Relaxed structures from a DFT study of these cases:
- Ag in place of one Si atom in the top plane of the Si/Ti-terminated Ti5Si3(0001) surface
- Ag in place of one Si atom 2.6 Å below the Si/Ti-terminated Ti5Si3(0001) surface
- Ag in place of one Si atom 5.1 Å below the Si/Ti-terminated Ti5Si3(0001) surface

They can include metastable forms, forms that only their symmetry keeps from distorting, and reference structures, such as a clean host or a free molecule. Many lattices were held, and may come from another functional. Learned potentials proposed many of the starting structures, and made any amorphous part.

A slab (1 Ag, 17 Si and 28 Ti atoms), relaxed in rev-vdW-DF2 with the first 16 atoms held:
46
Lattice="7.4436 0 0 -3.7218 6.4463 0 0 0 26.3" pbc="T T F"
Si 2.915 0 5.5
Ti 5.585 0 5.5
Ti 0.929 1.609 5.5
Si -1.458 2.524 5.5
Si 2.264 3.922 5.5
Ti -2.793 4.837 5.5
Ti 3.722 2.149 6.776
Ti 0 4.298 6.776
Ti 1.858 0 8.052
Si 4.529 0 8.052
Ti -0.929 1.609 8.052
Si 1.458 2.524 8.052
Si -2.264 3.922 8.052
Ti 2.793 4.837 8.052
Ti 3.722 2.149 9.328
Ti 0 4.298 9.328
Si 2.925 0 10.61
Ti 0.924 1.596 10.598
Si -1.46 2.528 10.599
Si 2.259 3.913 10.61
Ti -2.799 4.848 10.619
Ti 1.878 6.444 10.598
Ti 3.727 2.149 11.88
Ti -0.003 4.293 11.88
Ti -0.922 1.597 13.142
Si 1.463 2.524 13.14
Si 0.804 6.442 13.14
Si -2.258 3.911 13.178
Ti 2.794 4.832 13.175
Ti -1.86 6.443 13.175
Ti 3.718 2.136 14.455
Ti 0.012 4.295 14.455
Ti 0.949 1.573 15.631
Ti 1.885 6.411 15.631
Si -1.449 2.509 15.677
Ti -2.829 4.899 15.69
Si 2.237 3.867 15.789
Si -0.746 6.442 15.789
Ti 3.869 2.256 17.171
Ti -0.167 4.223 17.171
Ti -0.726 1.257 17.959
Ti 2.833 4.881 18.101
Ti -1.922 6.433 18.101
Si 1.521 2.545 18.156
Si 0.756 6.402 18.156
Ag 5.294 3.722 19.057

A slab (1 Ag, 17 Si and 28 Ti atoms), relaxed in rev-vdW-DF2 with the first 16 atoms held:
46
Lattice="7.4436 0 0 -3.7218 6.4463 0 0 0 26.3" pbc="T T F"
Si 2.915 0 5.5
Ti 5.585 0 5.5
Ti 0.929 1.609 5.5
Si -1.458 2.524 5.5
Si 2.264 3.922 5.5
Ti -2.793 4.837 5.5
Ti 3.722 2.149 6.776
Ti 0 4.298 6.776
Ti 1.858 0 8.052
Si 4.529 0 8.052
Ti -0.929 1.609 8.052
Si 1.458 2.524 8.052
Si -2.264 3.922 8.052
Ti 2.793 4.837 8.052
Ti 3.722 2.149 9.328
Ti 0 4.298 9.328
Si 2.917 0 10.587
Ti 5.598 0 10.613
Ti 0.921 1.6 10.6
Si 5.982 2.53 10.603
Si 2.26 3.916 10.604
Ti 4.643 4.846 10.601
Ti 3.724 2.143 11.877
Ti 0.002 4.303 11.877
Ti 1.833 0 13.101
Ti 6.51 1.597 13.15
Si 4.511 0 13.208
Si 1.458 2.516 13.166
Si -2.264 3.929 13.167
Ti 2.789 4.849 13.151
Ti 3.721 2.176 14.43
Ti 0.001 4.27 14.43
Ti 0.863 1.611 15.724
Si 5.954 2.556 15.708
Si 2.232 3.889 15.711
Ti 4.585 4.834 15.727
Ag -0.707 6.446 15.728
Ti 2.02 6.445 15.661
Ti 3.76 2.257 17.229
Ti 0.033 4.188 17.228
Ti -0.904 1.589 18.09
Ti 2.816 4.853 18.093
Ti -1.808 6.446 18.111
Si 0.84 6.445 18.179
Si 1.476 2.463 18.37
Si -2.247 3.982 18.375

A slab (1 Ag, 17 Si and 28 Ti atoms), relaxed in rev-vdW-DF2 with the first 16 atoms held:
46
Lattice="7.4436 0 0 -3.7218 6.4463 0 0 0 26.3" pbc="T T F"
Si 2.915 0 5.5
Ti 5.585 0 5.5
Ti 0.929 1.609 5.5
Si -1.458 2.524 5.5
Si 2.264 3.922 5.5
Ti -2.793 4.837 5.5
Ti 3.722 2.149 6.776
Ti 0 4.298 6.776
Ti 1.858 0 8.052
Si 4.529 0 8.052
Ti -0.929 1.609 8.052
Si 1.458 2.524 8.052
Si -2.264 3.922 8.052
Ti 2.793 4.837 8.052
Ti 3.722 2.149 9.328
Ti 0 4.298 9.328
Ti 5.602 0.007 10.594
Ti 0.915 1.598 10.594
Si -1.463 2.534 10.65
Si 2.271 3.925 10.608
Ti -2.809 4.866 10.572
Si -0.813 6.442 10.608
Ti 3.694 2.126 11.867
Ti 0.033 4.31 11.867
Si 4.506 0.017 13.165
Ti 1.843 0.066 13.186
Ti -0.864 1.496 13.174
Si 1.454 2.553 13.165
Ag -2.248 3.894 13.205
Ti 2.743 4.883 13.186
Ti 3.675 2.112 14.479
Ti 0.055 4.319 14.479
Ti 0.917 1.583 15.728
Si -1.47 2.547 15.664
Ti 1.892 6.444 15.728
Si 2.263 3.893 15.754
Ti -2.818 4.881 15.82
Si -0.781 6.433 15.754
Ti 3.761 2.168 17.204
Ti -0.036 4.273 17.204
Ti -0.93 1.611 18.086
Ti 2.779 4.8 18.144
Ti -1.824 6.44 18.144
Si 1.446 2.486 18.299
Si 0.846 6.437 18.3
Si -2.286 3.96 18.407
